Calculated properties

crystal; symmetry; case; functional; remark; result
one adsorbed S atom on an Mo(100) substrate; -; -; transition-state theory on RPBE with PBEsol's prefactor; the same calculation in r2SCAN+rVV10 missed its lab check on barriers; "single-path hopping rate in the most favorable direction at 25 °C 0.057 s⁻¹; single-path hopping rate in the most favorable direction at 100 °C 38 s⁻¹; single-path hopping rate in the most favorable direction at 250 °C 61000 s⁻¹; single-path hopping rate in the most favorable direction at 400 °C 3.7e+06 s⁻¹"
Ti2CN; #141; Sb diffusion by exchange with a vacancy, ordered compound, not a random alloy, X_Ti–V_Ti pair (X = migrating atom); PBEsol on r2SCAN geometries; "the same calculation in r2SCAN missed its lab check; diffusion in real samples may be far faster"; E_a for diffusion, equilibrium c_v, vs. bulk Ti 10.11 eV
4H-silicon carbide; #186; (N_C–O_C) defect complex, one C(h) and one C(k) site, total magnetic moment 1 μB in charge state 0 and 0 μB in charge state -1, metastable configuration for charge 0; DFT (r2SCAN); "one charge is never the lowest (negative U); it has rearranged away from the named sites; one vibration describes it poorly; from an extrapolated curve; such values missed their lab check"; mean number of phonons emitted (Huang–Rhys factor) on relaxing in charge state -1 from the charge 0 geometry 28
SiCl2CH2CHCH2(ads) → SiClCH2CHCH2(ads) + Cl(ads) on CoSi2(110) with mixed Co/Si termination; -; -; harmonic transition-state theory on RPBE//rev-vdW-DF2; the surface itself rearranges; log10 k_b (s⁻¹ per site, unit coverages) at 300 °C 12.4
amorphous In-Ga-Zn oxide (In:Ga:Zn = 1:3:2); -; O atom (bonded to 2 Ga and 1 Zn at 1.82 to 2.04 Å), defect-free, quenched sample 8; DFT (r2SCAN); "such values missed their lab check; a learned potential made the glass"; "nuclear quadrupole coupling constant C_Q of ¹⁷O 5.63 MHz; η_Q 0.57"
β-Si3N4(0001) with 6.0 NH2 and 6.0 NH per nm²; -; "reaction N-Si(NCO)3* + NH3 → N-Si(NCO)2(NH2)* + HNCO (co-reactant's ligand exchange; following N-H* + Si(NCO)4 → N-Si(NCO)3* + HNCO; the grafted Si is bonded to one NH of the surface), 1.50 nm² cell"; r2SCAN+rVV10; not checked against measurements; "reactant adsorption energy (negative if bound) -0.41 eV; reaction energy at the best site found, after byproduct desorption and relative to the separated reactants 0.35 eV"
amorphous In-Ga-Zn oxide (In:Ga:Zn = 3:2:1); -; "O atom (bonded to 1 In, 1 Ga and 1 Zn; 2.59 Å from the defect) at interstitial H (charge -1; as a hydroxyl; nearest metals Ga at 2.4 Å, In at 2.8 Å, Zn at 2.9 Å, Zn at 3.0 Å and Ga at 3.6 Å)"; DFT (r2SCAN); "not checked against measurements; a learned potential made the glass; it may ionize in a larger cell; metals trap two of the electrons, and in HSE06 such forms are almost never as stable as charge +1; includes a lasting rearrangement of the glass; without the cell's charged background, about 0.2 eV higher per unit of positive charge; with the core hole its sign may differ"; "initial-state O 1s core-level shift (CLS) from the mean O binding energy in the defect-free film -0.20 eV; ΔE_B(O 1s, initial state) with respect to the same site in the defect-free cell -0.03 eV"
F⁻-mediated scission, with NH4⁺ present, of the Ge-Ge σ bond in Ge(GeH3)2(OH)-GeH3 in water (cluster model of germanium); -; microsolvated by 3 additional H2O, c(preassociated etchant) = 1 mol/L, competing associative path, not the lowest path found; r2SCAN-D4/SMD//B3LYP-D4; "this method missed its lab check; rough, as a constrained structure stands in for a saddle; ωB97M-V's barriers for Ge and SiGe are far above those from measured etch rates"; free energy of activation ΔG_act (25 °C, max. rise from reactants or any prior minimum) 121.8 kJ/mol
gaseous Mo(vtms)(CO)5; -; name: pentacarbonyl(vinyltrimethylsilane)molybdenum; ωB97X-D3(BJ); -; "minimum center–ligand bond length r(Mo–C) 2.003 Å; longest Mo(center)–C(ligand) distance 2.430 Å; smallest ∠(C–Mo–C) 86 °; ∠(C–Mo–C)_max 178 °; smallest C-Mo-vtms angle 87 degrees; largest C-Mo-vtms angle 177 degrees"
(111)-oriented bixbyite In2O3 with a bare surface; -; Cl atom (bonded to 2 In of the surface) of reacted HCl (split into Cl (on In) and H (on O)), at a coverage of 0.56/nm²; r2SCAN ΔSCF on r2SCAN+rVV10 geometries; "its lab check passed, but had no case like this; other products may be lower"; binding energy E_b of the chlorine 2p3/2 level with respect to the vacuum level of the surface without adsorbates (calibrated to one measured line) 203.55 eV
PSG with a cation fraction P/(P + Si) of 1/9 (model Si32P4O74); -; reaction Si-O + CH3OH → Si-OCH3 + H-O of one molecule with one Si-O bond, transition state for attack on a representative 1.62 Å Si–O bond, attacked Si coordinated by 4 O, leaving O by 2 Si at 131° to that bond; r2SCAN+rVV10; the glass is a bond-switching model; "imaginary frequency ν‡ with the rest of the glass network frozen 395 cm-1; interatomic distance from the attacked Si center to the leaving-group O 2.04 Å; Si(attacked)–O(molecule) distance 1.76 Å; distance between the O of the molecule and the transferred H 1.30 Å; internuclear distance r from the migrating H to the leaving-group O 1.11 Å"
amorphous InZnO_x (In/Zn = 1/1); -; "O atom (bonded to 4 In; 3.97 Å from the defect) at an O vacancy with one H 2.3 Å away (charge -1; as H on metal; the missing O was bonded to 1 In and 3 Zn; the metals nearest to the vacant site are In at 1.9 Å, Zn at 2.0 Å, Zn at 2.2 Å, Zn at 2.2 Å and In at 3.0 Å)"; DFT (r2SCAN); "such values missed their lab check; a learned potential made the glass; it may ionize in a larger cell; metals trap two of the electrons, and in HSE06 such forms are almost never as stable as charge +1"; "nuclear quadrupole coupling constant C_Q of ¹⁷O 2.36 MHz; η_Q 0.64"
intermediate in the aqueous cleavage of the Zn-O bond of Zn(OH)(H2O)2-OZn(OH)(H2O)2 (a cluster model of an oxide of In, Ga, Zn or Sn, such as IGZO or ITO) by H2O2 (keeping its O-O bond); -; "3 further explicit waters, etchant at 1 mol/L, a path on which the metal first binds the new group; at this point: with the bond whole and a new group other than water on the metal"; ωB97M-V/SMD//B3LYP-D4; -; Zn-O Wiberg bond order (bond to the leaving group) 0.17
MgCp2 adsorbed on a free monolayer of h-BN; -; not dissociated, surface concentration 0.74E14 cm-2; r2SCAN+rVV10; not checked against measurements; adsorption energy E_ads (negative = exothermic) -0.44 eV
rutile TiO2; P42/mnm; Ru on Ti's site, charge +1, spin 3/2, about D2h symmetry, nucleus: Ti with 6 O at 1.93 to 2.02 Å, 3.59 Å from the atom with the most spin, mean of 4 alike; PBEsol on HSE06 geometries; not checked against measurements; ⁴⁷Ti quadrupolar coupling constant -17.8 MHz
the aqueous cleavage of the Si-O bond of SiF3-OSi(OH)3 (a cluster model of SiO2) by water; -; 1 further explicit water, in pure water, associative path; PBE0-D3(BJ)/SMD//B3LYP-D4; "this method missed its lab check; the vibrations don't confirm a saddle"; "free energy of activation ΔG_act (25 °C, max. rise from reactants or any prior minimum) 49.9 kJ/mol; log10 k (Eyring, per bond, k in s⁻¹, 25 °C, pure water) 4.0"
single Zn atom on pristine α-Al2O3(0001); -; -; transition-state theory on HSE06//r2SCAN+rVV10 with r2SCAN+rVV10's prefactor; "the same calculation in r2SCAN+rVV10 missed its lab check on barriers; only a scale, as the barrier is under 3 kT"; "single-path hopping rate in the most favorable direction at 100 °C 2.1e+11 s⁻¹; single-path hopping rate in the most favorable direction at 250 °C 4.5e+11 s⁻¹; single-path hopping rate in the most favorable direction at 400 °C 7e+11 s⁻¹"
the gas-phase ion-pair formation e⁻ + Zr(NH2)(NMe2) → Zr(NH2)⁻ + NMe2⁺ (rearranged) + e⁻; -; -; r2SCAN-D4//ωB97X-D3(BJ); "not checked against measurements; a ground state's spin is unsure"; 0 K thermochemical limit for the reaction 9.19 eV
Ge(001)-(2×1) with all other surface sites capped by H; -; "reaction Ge2H6(g) → GeH3* + GeH3* (dissociative adsorption; GeH3 goes to the B atom and GeH3 to the Ge atom) at the two atoms of one dimer (bare Ge and bare B), 2.56 nm² supercell"; RPBE//r2SCAN+rVV10; "not checked against measurements; other bonds change too; the product isn't quite the equation's"; reaction energy ΔE, separated reactants → product -0.01 eV
Nb_6 cluster on graphene; -; most stable horizontal arrangement; r2SCAN+rVV10; -; "shortest Nb-Nb bond length in the cluster 2.29 Å; shortest distance to a surface C atom 2.21 Å; sum of the Bader charges of the cluster atoms 2.53 e; μ_spin(cluster), Hirshfeld 1.7 μ_B; E_adh (vs. isolated cluster at its as-adsorbed geometry, positive if bound) 4.86 eV"
zirconium disilicide; #63; Fe_i defect; DFT (r2SCAN); not checked against measurements; heat of solution of Fe from bulk iron -0.67 eV
gaseous GaH3(CO); -; name: carbonyltrihydridogallium; binary-encounter-Bethe (BEB) theory on G0W0 levels//ωB97X-D3(BJ); not checked against measurements; energy of the electron-impact ionisation cross-section maximum 80 eV
single Mo adatom at an A step (with a square microfacet) of fcc Co(111); -; -; RPBE; "the adatom is metastable, as it's lower once it enters or rearranges the surface; functionals disagree on its spin"; "minimum Co distance at the step's foot 2.36 Å; atoms-in-molecules (Bader) charge at the step foot 0.40 e; absolute value of the Hirshfeld magnetic moment at the step's foot 1.25 μ_B"
amorphous In-Ga-Zn oxide (In:Ga:Zn = 1:4:1); -; "Zn atom (neighbours O at 2.00, 2.01 and 2.06 Å; H at 1.64 Å; nearest metal Ga at 2.74 Å; 1.64 Å from the defect) at interstitial H (charge -1; as H on metal; nearest metals Zn at 1.6 Å, Ga at 1.8 Å, Ga at 2.4 Å, Ga at 2.8 Å and Ga at 2.9 Å)"; HSE06 ΔSCF on r2SCAN geometries; "not checked against measurements; a learned potential made the glass; usually not the lowest form at this charge; includes a lasting rearrangement of the glass; without the cell's charged background, about 0.2 eV higher per unit of positive charge"; Zn 2p core-level shift (CLS) from the mean Zn binding energy in the pristine film 0.53 eV
tungsten; #229; Cl interstitial at a ⟨100⟩ edge dislocation, slip vector ⟨100⟩ on (011), line sense along ⟨011⟩, one defect per 8.9 Å of dislocation length; r2SCAN on PBEsol geometries; this method missed its lab check; segregation energy to the dislocation, sign chosen so that positive means attraction 8.04 eV
reaction Ti(N(CH3)2)3(Cp)* → Ti(N(CH3)2)3* + (Cp)* on Si-terminated C54-TiSi2(111) precovered with 8.8 Cl per nm²; -; supercell area of 1.82 nm²; rev-vdW-DF2; "the surface itself rearranges; counts from the reactant's rearranged layer; may include a further rebuilding of the surface; a lower path may have been missed"; "r(Ti···C) of the scissile bond in the transition structure 3.12 Å; magnitude of the TS imaginary frequency with the slab atoms held fixed 44 cm-1; total net Bader charge of the adsorbed species in the TS geometry 0.70 e; E_ZPE(TS) − E_ZPE(IS) -0.08 eV"
hafnium oxide; #29; (Ti_Hf–H_i) defect complex, charge +2, spin 1/2, about C1 symmetry, nucleus: Hf with 7 O at 2.03 to 2.23 Å, 3.17 Å from the atom with the most spin; hybrid DFT (HSE06); "hardly checked against measurements for such a metal; the electron may be partly the host's own; the isotropic part lacks core polarization"; "hafnium-177 hyperfine interaction tensor eigenvalue closest to zero -6.16 MHz; intermediate-magnitude principal value of the ¹⁷⁷Hf hyperfine tensor -6.48 MHz; largest-magnitude principal value of the ¹⁷⁷Hf hyperfine tensor -6.86 MHz"
aqueous cleavage of the Si-Sb bond of SiH2(OH)-SbH2 (a cluster model of antimony-doped silicon) by acid hydrolysis with H3O⁺; -; 3 added explicit waters, c(etchant) = 1 mol/L, along the associative path; LC-ωPBE-D3(BJ)/SMD//B3LYP-D4; "this method missed its lab check; probably too high, as the hydronium must stay beside the bond"; "Gibbs energy change ΔG for forming the prereaction complex from the separated reactants at 25 °C 31.8 kJ/mol; Gibbs energy of the first transition state relative to the separated reactants, 2 H transfers, 25 °C 99.3 kJ/mol; Gibbs free energy of the first intermediate (bond intact) relative to the separated reactants at 25 °C 73.0 kJ/mol; G_rel of intermediate 2 (adduct, 25 °C, reference: reactants at infinite separation) 82.1 kJ/mol; free energy of the third transition state (Si-Sb bond breaking with hydrogen transfer) with respect to the isolated reactants at 25 °C 90.4 kJ/mol; Gibbs free energy of the product complex relative to the separated reactants at 25 °C -31.6 kJ/mol"
gas-phase CH3OH activation by W(CO)5 through oxidative addition to yield WH(CH3O)(CO)5; -; -; ωB97M-V//ωB97X-D3(BJ); "this method missed its lab check on transition metals' reaction enthalpies; the path may end in a higher isomer of the product"; "enthalpy of reaction at 298 K -42.0 kJ/mol; molar Gibbs energy change on reaction at 100 °C and a pressure of 1 bar 14.5 kJ/mol; molar Gibbs energy change on reaction at 200 °C and a pressure of 1 bar 29.9 kJ/mol; molar Gibbs energy change on reaction at 300 °C and a pressure of 1 bar 45.0 kJ/mol; molar Gibbs energy change on reaction at 400 °C and a pressure of 1 bar 60.0 kJ/mol"
amorphous GaZnO_x (Ga/Zn = 5/1); -; "O atom (bonded to 3 Ga; 3.53 Å from the defect) at interstitial H (charge -1; as H on metal; nearest metals Ga at 1.6 Å, Ga at 1.6 Å, Ga at 2.9 Å, Ga at 3.0 Å and Ga at 3.3 Å)"; DFT (r2SCAN); "not checked against measurements; a learned potential made the glass; usually not the lowest form at this charge; without the cell's charged background, about 0.2 eV higher per unit of positive charge; with the core hole its sign may differ"; "initial-state O 1s core-level shift (CLS) from the mean O binding energy in the defect-free film 0.35 eV; ΔE_B(O 1s, initial state) with respect to the same site in the defect-free cell -0.45 eV"
AFE Pbca ZrO2 containing substitutional N (3.12% of anion sites) and compensating O vacancies (1.56% of O sites); -; coherent with the polar phase's (001) plane at -2% biaxial strain, in its own energetically preferred orientation, Zr32O61N2 simulation cell; DFT (LDA); not checked against measurements; relative energy with respect to the ferroelectric Pca2_1 film -42.2 meV per formula unit
InAlP2; #115; As_In defect; r2SCAN with HSE06 band edges; -; "ZPL of the conduction-band-to-defect transition (initial charge state +1) 1.21 eV; reorganisation energy λ for electron capture by a centre of charge +1 0.22 eV; average phonon energy ⟨ħω⟩ for electron trapping at a defect of charge +1 38 meV; HR factor S, lower limit (e⁻ capture, charge state +1) 5.7; configuration-coordinate crossing-point barrier for electron capture by the +1 charge state 1.11 eV; PL FWHM (300 K, electron capture, initial charge +1) 0.27 eV"